Calculated properties

GFN1-xTB (tight binding) predicts that In2Ga2AlN5 in C222_1 has a vL (polycrystal) of 5.153 km s⁻¹, a transverse sound velocity vt of the polycrystalline aggregate of 2.727 km s⁻¹ and a θD from the mean sound velocity of 373.4 K.
GGA-PBEsol gives Ti4Co5Pt in P4/mmm (+1% biaxial strain in the (001) plane) a DOS within ~0.2 eV of EF of 0.974 states/eV per atom.
GGA-PBEsol gives HfTi2NbN4 in P4mm (-0.75% biaxial strain in the (100) plane) a c-axis length of 8.602 Å, a density ρ of 8.697 g/cc, a mean nearest-neighbour distance of 2.094 Å, a shortest Ti nearest-neighbour distance of 2.015 Å, a maximum distance from Ti to its first-shell neighbors of 2.185 Å and a perpendicular strain ε⊥ along the (100) normal of 0.549 %.
DFT-LDA gives TaNbO5 in Pm (+1% uniaxial strain along [001]) a directionally averaged hole effective mass (harmonic mean) of 1.948 m_0, a ΔE vs. the undeformed cell of 0.539 meV/atom and a σ_uniaxial (tensile > 0) of 1.422 GPa.
MACE-MPA-0 (machine-learned potential) predicts that palladium ditelluride in Pa-3 has a Hill shear modulus of 22.69 GPa, an isotropic Young's modulus in the Voigt–Reuss–Hill (VRH) scheme of 60.11 GPa, a second-order elastic constant C11 of 90.49 GPa, a second-order elastic constant C12 of 40.45 GPa, a second-order elastic constant C44 of 21.25 GPa and a Hill-averaged Poisson ratio of 0.325.
LAK predicts that Mg4GaSb in R-3m (remark: doubtful: it includes the strain energy of another functional's geometry) has a formation enthalpy of -0.18 eV/atom.
GGA-PBEsol predicts that Ge2Si5C in Pmm2 (+3.6% shear strain between [010] and [001]) has a DOS within ~0.2 eV of EF of 0.057 states/eV per atom, a ΔE vs. the undeformed cell of 5.713 meV/atom and a shear stress component of 2.812 GPa.
DFT-LDA gives ScGa2AlO6 in R3 a length of lattice vector a of 4.971 Å, a c-axis length of 13.45 Å, a density ρ of 5.321 g/cc and a mean nearest-neighbour distance of 1.906 Å.